Calculated properties

| formula | symmetry | case | theory | remark | result |
|---|---|---|---|---|---|
| Zr2Sn3S4Se6 | P3m1 | - | r2SCAN+D3(BJ) | - | calculated Eg^dir 1.062 eV |
| U2CoS5 | C2/c | +3% biaxial strain in the (001) plane | DFT-PBEsol | - | density of states within about 0.4 eV of the Fermi energy 1.432 states/eV per atom; DOS spin polarization near EF 69.14 %; highest spin magnetic moment among all atomic sites 1.589 μ_B; strain energy per atom 9.623 meV atom⁻¹; mean in-plane normal stress in the tension-positive convention 2.580 GPa |
| TaNi2P2 | P-3m1 | - | DFT-PBEsol | - | density of states within about 0.2 eV of the Fermi energy 0.543 states/eV per atom |
| Fe6CoNi5 | P2/m | at 3 GPa | PET-OMat-S (machine-learned potential) | - | atomic volume 10.4 Å^3/atom |
| LaCsSe2 | R-3m | - | DFT-PBEsol | - | elastic constant C13 22.23 GPa; elastic constant C33 58.82 GPa; elastic constant C44 19.76 GPa; Poisson's ratio (Hill) 0.269; longitudinal sound speed in the polycrystalline material 3.414 km s⁻¹; shear sound speed (polycrystalline) 1.919 km s⁻¹ |
| Cu4In3Sn2Sb | P3m1 | - | DFT-PBEsol | - | density of states within about 0.2 eV of the Fermi energy 0.349 states/eV per atom |
| LaAu2CuGa2 | P-3m1 | - | PET-OMat-S (machine-learned potential) | - | atomic volume 20.0 Å^3/atom |
| YRh2GaSi | P4/nmm | - | DFT-r2SCAN | - | atomic volume 16.9 Å^3/atom |
| PtCu6Al7 | P2/m | - | DFT (LDA) | - | calculated VBM–CBM gap 0.00 eV |
| SnGe2SeTe2 | Immm | - | DFT-HSE06 | - | calculated VBM–CBM gap 0.38 eV |
| In4Al2P3As3 | P3m1 | - | DFT-HSE06 | - | calculated Eg^dir 1.357 eV; mh* (harmonic average over directions) 0.192 mₑ |
| Lu3ZrRu4 | C2/m | - | BEEF-vdW | - | density of states within about 0.4 eV of the Fermi energy 0.764 states/eV per atom |
| BaSrIn2Al2Te8 | P422 | - | DFT-r2SCAN | - | E_f -1.00 eV/atom |
| Nb7Ru | I4/mmm | - | GFN1-xTB (tight binding) | without LO-TO splitting | ω_max(Γ) 204 cm-1 |
| Cs2K4I5Br | Amm2 | +1.8% shear strain between [001] and [010] | DFT-PBEsol | - | mh* (harmonic average over directions) 1.055 mₑ; strain energy per atom 0.137 meV atom⁻¹; τ 0.053 GPa |
| Co4Pt3Ni | Immm | - | DFT-r2SCAN | - | net spin moment 1.21 μ_B/atom |
| CaAg2CuF8 | I-4 | - | DFT-r2SCAN | - | net spin moment 0.08 μ_B/atom |
| BaSBr | C2/m | - | DFT-HSE06 | - | calculated Eg^dir 3.047 eV |
| ordered Hf0.5Ti0.5Ir2Zn | I-4m2 | +1.6% biaxial strain in the (001) plane, other dimensions held | DFT-r2SCAN | - | density of states within about 0.4 eV of the Fermi energy 0.380 states/eV per atom; strain energy per atom 10.68 meV atom⁻¹; mean in-plane normal stress in the tension-positive convention 7.283 GPa |
| Ge2S3Se | Cm | - | MACE-MPA-0+D3(BJ) (machine-learned potential) | - | lowest zone-center optical phonon frequency (negative if imaginary) 63.08 cm-1 |
| ordered As2S1.5Te1.5 | - | free-standing 2D crystal, -1.5% biaxial strain in its plane | DFT-PBEsol | doubtful | ionization potential (IP) 5.77 eV |
| ordered Zn0.5Hg0.5S0.5Se0.5 | P3m1 | -3% biaxial strain in the (10-10) plane | Stillinger-Weber (force field) | - | strain energy per atom 15.72 meV atom⁻¹; mean in-plane normal stress in the tension-positive convention -3.526 GPa |
| NiSi | Pmmn | +2.4% shear strain between [100] and [001] | DFT-r2SCAN | - | avg. NN distance rNN 2.333 Å; shortest center-to-vertex distance in the Ni coordination polyhedron 2.333 Å; longest Ni bond length in the first coordination shell 2.678 Å |
| Mn5Co | Amm2 | - | r2SCAN+rVV10 | - | density of states within about 0.2 eV of the Fermi energy 1.194 states/eV per atom |
| Bi6O8S | R-3 | at 7.5 GPa | DFT-HSE06 | - | calculated Eg^dir 2.816 eV |
| GaAsO4 | C2/m | - | CHGNet 0.3.0+D3(BJ) (machine-learned potential) | doubtful: it relaxed to a cell whose proportions differ from the given one's by over 8%; without LO-TO splitting | ω_max(Γ) 894 cm-1 |
| YTi2Al4 | I4/mmm | - | DFT-r2SCAN | - | cell parameter a 6.866 Å; unit-cell edge length c 5.436 Å; density 3.791 g/cm³; avg. NN distance rNN 2.732 Å |
| ordered ZrTa1.5Nb0.5N | P4mm | - | PET-OMat-S (machine-learned potential) | - | bulk modulus 191 GPa |
| PICl6 | P-42_1m | at 8 GPa | HSE06+D3 | - | calculated Eg^dir 4.006 eV; median optical transition energy E_med 9.412 eV |
| Au3Bi3Te5Se | Cm | on the lattice of In3Bi3Te5Se | DFT-r2SCAN | - | avg. NN distance rNN 2.764 Å; Au-site bond length averaged over the 6 nearest neighbours 3.130 Å |
| Li2PdBr6 | R-3 | - | BEEF-vdW | - | bulk modulus 13 GPa |
| MnGa2 | P4/mmm | - | SCAN | - | net spin moment 0.66 μ_B/atom |